{"compound": "NH3* on Mo(321) with C5H5 preadsorbed at 2.4 nm⁻²", "system": "1.67 nm² cell", "method": "optB88-vdW//rev-vdW-DF2", "remark": "the same calculation in rev-vdW-DF2 missed its lab check on clean surfaces; the layer has a lower arrangement that the search missed", "adsorption energy (negative if bound) [eV]": -0.70}
{"compound": "CH3OH adsorbed on Ru(10-15) with an O precoverage of 8.9 nm⁻²", "system": "1.35 nm² cell", "method": "optB88-vdW//rev-vdW-DF2", "remark": "the same calculation in rev-vdW-DF2 missed its lab check on clean surfaces; the search may have missed a lower arrangement of the layer", "adsorption energy (negative if bound) [eV]": -1.17, "change in adsorption energy from the clean surface (positive if weaker) [eV]": -0.13}
{"compound": "SiH3Cl adsorbed on the CO-precovered Si-terminated CoSi2(111) surface (3.6 CO/nm²)", "system": "1.12 nm² cell", "method": "RPBE//rev-vdW-DF2", "remark": "the same calculation in rev-vdW-DF2 missed its lab check on clean surfaces", "adsorption energy (negative if bound) [eV]": 0.19, "change in adsorption energy from the clean surface (positive if weaker) [eV]": 0.05}